DFT results

Compound	System	Theory	Remark	Energy difference with respect to the film in the monoclinic phase [meV per formula unit]
gallium-doped Hf0.5Zr0.5O2 in the polar Pca2_1 phase, Ga on 12.5% of cation sites with compensating V_O on 3.12% of O sites	epitaxially strained to the (111) plane of the polar phase at -2% biaxial strain, in its own lowest-energy orientation, single Hf14Zr14Ga4O62 SQS	r2SCAN+rVV10	not checked against measurements; the monoclinic phase is strongly distorted; the best-oriented polar phase is strongly distorted	8.6